First-principles data

Task: estimate the DFT-PBEsol result for Ti2Nb2N3 [I4/mmm] (on the lattice of Ti2Mo2N3).
Answer: mean density of states in a window of roughly ±0.2 eV centred on E_F 0.442 states/eV per atom

Task: estimate the TM result for trigonal diiron silicide (Fe2Si) [P-3m1, trigonal] (ε_biax = +1% in the (0001) plane, all other strains zero).
Answer: mean density of states in a window of roughly ±0.2 eV centred on E_F 0.448 states/eV per atom, DOS spin polarization near E_F 81.41 %, max. atomic spin moment m_s 2.593 Bohr magnetons, energy relative to the unstrained structure 4.056 meV atom⁻¹ and mean biaxial stress (tension positive) 6.259 GPa

Task: estimate the WC result for rhombohedral LaAuGa2 [R-3m, rhombohedral] (ε_biax = +3% in the (0001) plane, all other strains zero).
Answer: mean density of states in a window of roughly ±0.2 eV centred on E_F 0.478 states/eV per atom and average v_F 5.498 10⁵ m/s

Task: estimate the DFT-r2SCAN result for orthorhombic HfTaGe [Fmmm, orthorhombic].
Answer: mean density of states in a window of roughly ±0.2 eV centred on E_F 0.487 states/eV per atom, Drude ħω_p (rms average over x, y and z) 4.046 eV and ρ × λ (directional average) 14.99 10⁻¹⁶ Ω m²

Task: estimate the DFT-HSE06 result for trigonal Zr2Ru [P-3m1, trigonal] (keeping the Ta2Ru lattice).
Answer: mean density of states in a window of roughly ±0.2 eV centred on E_F 0.868 states/eV per atom

Q: What does DFT-PBEsol give for cubic TaMn [Pm-3m, cubic]?
A: The mean density of states in a window of roughly ±0.2 eV centred on E_F is 0.270 states/eV per atom and the average v_F is 6.491 10⁵ m/s.

Q: What does DFT-PBEsol give for tetragonal LaScGa2 [P4/mmm, tetragonal] ([001] axis strained by +1%, remaining dimensions unchanged)?
A: The mean density of states in a window of roughly ±0.2 eV centred on E_F is 0.602 states/eV per atom, the average v_F is 3.712 10⁵ m/s, the energy relative to the unstrained structure is 0.789 meV atom⁻¹ and the axial stress under uniaxial loading (tensile positive) is 1.168 GPa.

Task: estimate the DFT-HSE06 result for tetragonal Ag2BC2 [I4/mmm, tetragonal] (keeping the Mg2BC2 lattice).
Answer: mean density of states in a window of roughly ±0.2 eV centred on E_F 0.349 states/eV per atom

Q: What does optPBE-vdW give for Sc2GaSi2 [P4/mbm]?
A: The mean density of states in a window of roughly ±0.2 eV centred on E_F is 0.388 states/eV per atom.

Q: What does mTASK give for trigonal BaCaAu2Bi2 [P-3m1, trigonal] (keeping the BaCaAu2Sb2 lattice)?
A: The mean density of states in a window of roughly ±0.2 eV centred on E_F is 0.032 states/eV per atom.

Task: estimate the DFT-PBEsol result for monoclinic RuGe2 [C2/m, monoclinic] (under an applied pressure of 5 GPa).
Answer: mean density of states in a window of roughly ±0.2 eV centred on E_F 0.211 states/eV per atom

Task: estimate the DFT-HSE06 result for MnFeInGa [Pmmm] (-3% biaxial strain in the (010) plane, other dimensions held).
Answer: mean density of states in a window of roughly ±0.2 eV centred on E_F 0.257 states/eV per atom, DOS spin polarization near E_F 6.91 %, max. atomic spin moment m_s 4.123 Bohr magnetons, energy relative to the unstrained structure 22.54 meV atom⁻¹ and mean biaxial stress (tension positive) -7.881 GPa

Task: estimate the r2SCAN+D3(BJ) result for rhombohedral Hf2V3Pt [R-3m, rhombohedral] (-1.5% [0001] uniaxial strain).
Answer: mean density of states in a window of roughly ±0.2 eV centred on E_F 0.788 states/eV per atom, energy relative to the unstrained structure 2.894 meV atom⁻¹ and axial stress under uniaxial loading (tensile positive) -3.756 GPa

Q: What does r2SCAN+D3(BJ)-ATM give for CaCu4P2 [R-3m]?
A: The mean density of states in a window of roughly ±0.2 eV centred on E_F is 0.186 states/eV per atom.

Q: What does OFR2 give for cubic CaMgLaAg [F-43m, cubic]?
A: The mean density of states in a window of roughly ±0.2 eV centred on E_F is 0.801 states/eV per atom and the average v_F is 3.515 10⁵ m/s.

Task: estimate the DFT (LDA) result for tetragonal ZnY2 [P4/mmm, tetragonal].
Answer: mean density of states in a window of roughly ±0.2 eV centred on E_F 1.127 states/eV per atom